{"compound": "gas-phase dissociation Al(CH2Ph)Cl2 → AlCl2 + CH2Ph", "method": "ωB97M-V//ωB97X-D3(BJ)", "remark": "not checked against measurements", "bond dissociation energy at 0 K [eV]": 3.10}
{"compound": "reaction Co(Me-amd)2* → Co(Me-amd)* + Me-amd* on Al/Co-terminated CoAl(110)", "system": "Me-amd: N,N'-dimethylacetamidinate", "method": "rev-vdW-DF2", "remark": "this method missed its lab check; DFT didn't follow the whole path", "activation barrier from the adsorbed reactant [eV]": 0.42, "energy of the transition state relative to the gas-phase reactant [eV]": -3.27}
{"compound": "bare AlN(10-10)", "system": "surface Al atom (bonded to 3 N, and to F of the adsorbate; 0.1 Å above the adsorbate-free surface's top heavy atom; Al-N 1.88 to 1.95 Å, Al-adsorbate F 1.66 Å; one of 2 alike) beside reacted WF6 (split into F4W (on Al and N) and 2 × F (on Al)), coverage 1.08 per nm²", "method": "r2SCAN on r2SCAN+rVV10 geometries", "remark": "other products may be lower", "Bader charge of Al (ground state) [e]": 2.44, "Bader charge of Al (with the core hole, counting its charge) [e]": 2.78}
{"compound": "a shorted capacitor of tetragonal (P4mm) BaTiO3 (001) between SrO-ended SrIrO3(001) electrodes", "system": "17 cation planes thick, ending in TiO2, cubic perovskite SrIrO3 strained to fit the film, abrupt single-domain model", "method": "r2SCAN+rVV10", "remark": "not checked against measurements", "out-of-plane zero-field polarization of the structure in the film's middle [μC/cm²]": 25.7, "electric displacement field in the film's middle [μC/cm²]": 24.7, "out-of-plane strain in the film's middle (relative to the bulk at the same in-plane lattice) [%]": -0.8, "mean out-of-plane polar cation-anion offset in the bulk [Å]": 0.14}
{"compound": "gaseous CoCl(py)", "system": "name: chloro(pyridine)cobalt", "method": "ωB97M-V//ωB97X-D3(BJ)", "remark": "not checked against measurements; a ground state's spin is unsure; spin-contaminated", "adiabatic electron affinity [eV]": 0.97}
{"compound": "bare TiN(100)", "system": "surface Ti atom (bonded to 5 N, and to 2 C of the adsorbate; 0.3 Å above the adsorbate-free surface's top heavy atom) beside intact adsorbed tricarbonyl(2,3-dimethylbutadiene)ruthenium, coverage 0.86 per nm²", "method": "PBEsol ΔSCF on r2SCAN+rVV10 geometries", "remark": "its lab check passed, but had no case like this", "core-level Ti 2p3/2 binding-energy shift (relative to the substrate's own line) [eV]": 0.12}
{"compound": "alpha-Al2O3", "system": "Al-site vacancy paired with Ge at the Al position, charge +1, spin 3/2, about C3 symmetry, nucleus: Al with 6 O at 1.82 to 2.00 Å, 1.93 Å from the atom with the most spin, mean of 3 alike", "method": "HSE06", "remark": "a state with opposed spins is lower; the ground state is unsure; the isotropic part lacks core polarization", "isotropic ²⁷Al hyperfine coupling a [MHz]": -8.21, "axial ²⁷Al hyperfine coupling b (A∥ = a + 2b) [MHz]": 0.47}
{"compound": "O3(ads) → O2(ads) + O(ads) on Rh(111) at a Cl precoverage of 4.0 nm⁻²", "system": "1.01 nm² surface supercell", "method": "harmonic transition-state theory on rev-vdW-DF2", "remark": "this method missed its lab check on clean surfaces' barriers; a stray imaginary mode, so a lower structure may lie near; no saddle was found on the path", "log10 of the backward rate constant in s⁻¹ (300 °C, per site at unit coverages)": -6.5, "log10 of the reaction probability per collision from the gas (300 °C, if the layer doesn't block it)": 0.0}
{"compound": "CaNi2Zn3", "space_group": "No. 191", "system": "r2SCAN-optimized geometry", "method": "r2SCAN + Boltzmann transport with a constant relaxation time", "remark": "this method missed its lab check on Hall coefficients for a constant mean free path; may not be converged; so anisotropic that a polycrystal's value can lie far from the mean", "ordinary weak-field Hall coefficient at 295 K (negative if electron-like) (field along a) [×10⁻¹⁰ m³/C]": 1.56, "ordinary weak-field Hall coefficient at 295 K (negative if electron-like) (field along c) [×10⁻¹⁰ m³/C]": 3.48, "ordinary weak-field Hall coefficient at 295 K (negative if electron-like) (averaged over directions) [×10⁻¹⁰ m³/C]": 2.20}
{"compound": "gaseous Zr(NMe2)(OH)", "system": "name: (dimethylamido)(hydroxo)zirconium", "method": "r2SCAN-D4//ωB97X-D3(BJ)", "remark": "not checked against measurements; a ground state's spin is unsure", "vertical ionization energy [eV]": 5.83, "adiabatic ionization energy [eV]": 5.55, "vertical electron affinity [eV]": 0.27, "adiabatic electron affinity [eV]": 0.40}
{"compound": "C2Cl5La4", "space_group": "No. 71", "system": "r2SCAN-relaxed structure, a < b < c", "method": "r2SCAN+SOC", "remark": "without dispersion, so weakly bound layers or chains may lie too far apart", "product ρλ of resistivity and mean free path (constant mean free path, along a) [×10⁻¹⁶ Ω m²]": 24.7, "product ρλ of resistivity and mean free path (constant mean free path, along b) [×10⁻¹⁶ Ω m²]": 222, "product ρλ of resistivity and mean free path (constant mean free path, along c) [×10⁻¹⁶ Ω m²]": 3300, "product ρλ of resistivity and mean free path (constant mean free path, from the conductivity's mean over directions) [×10⁻¹⁶ Ω m²]": 66.2}
{"compound": "SiFCH3 on Ru(0001)", "method": "r2SCAN+rVV10//rev-vdW-DF2", "remark": "the same calculation in rev-vdW-DF2 missed its lab check", "formation energy (against CH4(g), SiH4(g), HF(g) and H2(g)) [eV]": -2.67}
{"compound": "4H-SiC", "space_group": "P63mc", "system": "F on C's site next to a vacancy of Si, on the hexagonal site of Si and the quasi-cubic site of C, net spin 1 μB at charge +2 and 2 μB at charge +1", "method": "DD-r2SCAN", "remark": "may be a broken-symmetry spin state; such barriers missed their lab check, and real ones can be far lower", "classical capture barrier from the configuration-coordinate curves (hole capture at charge +1) [eV]": 0.42, "Marcus capture barrier (hole capture at charge +1) [eV]": 0.40}
{"compound": "amorphous oxide with a metal composition of In:Ga:Zn = 1:4:1", "system": "Zn atom (bonded to 5 O at 1.99 to 2.32 Å), pristine, quenched model 1", "method": "LAK on r2SCAN geometries", "remark": "such values missed their lab check; a learned potential made the glass", "quadrupole coupling C_Q of ⁶⁷Zn [MHz]": -12.1}
{"compound": "the gas-phase dissociation SnH2(NH2) → SnH(NH2) + H", "method": "B2GP-PLYP-D3(BJ)//ωB97X-D3(BJ)", "remark": "not checked against measurements", "bond dissociation energy at 0 K [eV]": 1.36}
{"compound": "amorphous oxide with a metal composition of In:Ga:Zn = 3:1:2", "system": "Ga atom (bonded to 4 O; 3.01 Å from the defect) at an O vacancy holding two H (charge 0; as two H on metals; the missing O was bonded to 4 In; nearest metals In at 1.9 Å, In at 2.2 Å, In at 2.4 Å, In at 2.4 Å and Ga at 3.4 Å)", "method": "HSE06 on r2SCAN geometries", "remark": "such values missed their lab check; a learned potential made the glass", "quadrupole coupling C_Q of ⁷¹Ga [MHz]": 11.5}
{"compound": "non-crystalline SiOCN with 11 atom % H (represented by Si40O40N18C10H14)", "system": "reaction Si-C + H2O → Si-OH + H-C of one molecule with one Si-C bond, at a representative 1.86 Å Si–C bond, attacked Si coordinated by 2 O, 1 N and 1 C, leaving C by 2 H and 2 Si at 109°, 110° and 112° to the bond", "method": "rev-vdW-DF2 on r2SCAN+rVV10 geometries", "remark": "not checked against measurements; the glass is a bond-switching model", "energy of the molecule beside the bond before it reacts (relative to the free gas and the empty glass) [eV]": -0.73}
{"compound": "gaseous SiH2(iPr)", "system": "name: dihydrido(isopropyl)silicon", "method": "ωB97X-D3(BJ)", "Hirshfeld charge on the Si atom [e]": 0.21, "Hirshfeld charge on each lone H on the central Si [e]": -0.08, "Hirshfeld charge on the isopropyl ligand [e]": -0.05, "Hirshfeld spin population on the Si atom": 0.81, "Hirshfeld spin population on each lone H on the central Si": 0.05, "Hirshfeld spin population on the isopropyl ligand": 0.10}
{"compound": "low-density non-crystalline InGaZnO4 (mass density 5.53 g/cm³)", "system": "Ga atom (with a share of the trapped electrons; neighbours O at 1.87 and 2.03 Å; nearest metal Zn at 2.53 Å; 3.81 Å from the defect) at interstitial H (charge -1; as a hydroxyl; nearest metals Ga at 2.2 Å, Zn at 2.4 Å, In at 2.7 Å, Ga at 2.8 Å and Zn at 2.9 Å)", "method": "r2SCAN", "remark": "a learned potential made the glass; metals trap two of the electrons, and in HSE06 such forms are almost never as stable as charge +1; includes a lasting rearrangement of the glass", "gain of s electrons in the atom's sphere (relative to the same atom without the defect)": 0.29}
{"compound": "stack of monoclinic HfO2(001) between TaC(001) electrodes", "method": "LAK", "remark": "one small model of the interface", "number of Bader electrons gained by the electrode per interface area [per nm²]": -1.00}
{"compound": "interstitial H near the interfaces of the HfO2/SiO2 stack on Si(110)", "system": "2.7 Å into the amorphous SiO2 from interface 3, the second interface of SiO2 with HfO2, bonded to 1 O at charge +1, bonded to 2 Hf at charge -1", "method": "r2SCAN", "remark": "one site in one model; its depth differs with its charge; the same calculation in HSE06 missed its lab check", "transition level above valence band of Si (+1/-1) [eV]": 0.61}
{"compound": "the fcc Ir(111) / 6.9 Cl atoms per nm² / fcc Ir(111) junction", "system": "listed from the bottom up, close-packed rows parallel, the two leads aligned", "method": "RPBE", "remark": "the same calculation in r2SCAN missed its lab check; an idealized interface", "work of separation (at the weakest cut) [J/m²]": 0.63}
{"compound": "Cl_O defect in a-In-Ga-Zn-O with a cation ratio of In:Ga:Zn = 3:1:1", "system": "O site originally coordinated by two Ga at 1.85 and 1.95 Å and one In at 2.16 Å", "method": "r2SCAN", "remark": "a learned potential made the glass; not checked against measurements; one site in one model", "reaction energy of filling the O vacancy (negative if favourable) (from ½Cl2, charge 0 when empty and +1 when filled, Fermi level at the conduction band minimum) [eV]": -3.27, "reaction energy of filling the O vacancy (negative if favourable) (from ½Cl2, charge +2 when empty and +1 when filled, Fermi level at the conduction band minimum) [eV]": -0.64}
{"compound": "Pt_4/ML-WS2 (ML = monolayer)", "system": "before reaction with the surface", "method": "rev-vdW-DF2", "remark": "the same calculation in r2SCAN+rVV10 missed its lab check", "energy of the heaped or upright form less the flat-lying form [eV]": -1.45}
{"compound": "polar orthorhombic (Pca21) Hf0.5Zr0.5O2 with Te on 6.25% of the cation sites", "system": "unstressed, one Hf15Zr15Te2O64 SQS, uniform polarization inversion, SA-type oxygen displacement across the cation planes, Pbcm structure on the path", "method": "r2SCAN", "remark": "not checked against measurements", "switching barrier [meV per formula unit]": 168.2, "energy of the reversed state relative to the start, with the dopants left in place [meV per formula unit]": 0.7, "spontaneous polarization (half the charge switched along c) [μC/cm²]": 71.8}
{"compound": "(111)-oriented Ni2Si surface", "space_group": "No. 62", "system": "outer planes as cut: Ni/Ni/Ni/Ni at depths of 0.0/0.2/0.3/0.5 Å, axes: 5.0 × 3.7 × 7.0 Å", "method": "r2SCAN+rVV10//rev-vdW-DF2", "remark": "not checked against measurements", "surface energy (at mid-range chemical potentials) [J/m²]": 2.89}
{"compound": "7 atomic layers of Ta-terminated rocksalt TaN(111) between CsCl-type NiAl(110) leads", "system": "stack listed bottom to top, 8:11:8 surface unit cells, maximum strain 2.4%, twist between close-packed rows of successive crystals 8° then 8°", "method": "r2SCAN + Landauer transport", "remark": "this method missed its lab check on sharp joins of pure metals; an idealized interface", "specific resistance [fΩ m²]": 2.67, "mean electron reflection probability [%]": 73.3, "Landauer conductance per area [×10¹⁵ S/m²]": 0.2745}
{"compound": "CO/Mo(111)", "system": "1.2 nm² surface supercell", "method": "optB88-vdW//rev-vdW-DF2", "remark": "the surface itself rearranges", "mean adsorption energy per adsorbate (negative if bound) (19.1 per nm²) [eV]": -0.98}
{"compound": "GeF4 adsorbed on α-cristobalite SiO2(101) with 4.9 single silanols per nm²", "system": "coverage 0.61 per nm², intact", "method": "RPBE-D3//r2SCAN+rVV10", "remark": "the same calculation in r2SCAN+rVV10 missed its lab check; at best metastable, as a reacted form is lower in r2SCAN+rVV10", "adsorption energy (negative if bound) [eV]": -0.29}
{"compound": "gas-phase reaction AsMe2(OiPr) → AsMe2 + OiPr", "method": "a collision-limit estimate on CCSD(T)//PBE0-D3(BJ)", "remark": "not checked against measurements", "log10 of an upper bound on the high-pressure rate constant in s⁻¹ (200 °C)": -15.0, "log10 of an upper bound on the high-pressure rate constant in s⁻¹ (300 °C)": -9.0, "log10 of an upper bound on the high-pressure rate constant in s⁻¹ (400 °C)": -4.8}
{"compound": "gas-phase reaction Mo(NtBu)2(StBu)2 + SiH4 → Mo(NtBu)2H(StBu) + SiH3(StBu)", "method": "transition-state theory on ωB97M-V//PBE0-D3(BJ)", "remark": "not checked against measurements", "log10 of the rate per molecule in s⁻¹ under 100 Pa of the co-reactant (200 °C)": -8.2, "log10 of the rate per molecule in s⁻¹ under 100 Pa of the co-reactant (300 °C)": -6.3, "log10 of the rate per molecule in s⁻¹ under 100 Pa of the co-reactant (400 °C)": -5.0}
{"compound": "β-N4Si3", "system": "Si-site vacancy paired with a N-site vacancy, N site with Si coordination number 3 and average bond distance 1.74 Å, supercell moment 1 μB for charge 0, 0 μB for charge -1, metastable atomic arrangement for charge 0", "method": "HSE06", "remark": "such barriers missed their lab check, and real ones can be far lower", "Marcus capture barrier (hole capture at charge -1) [eV]": 0.04}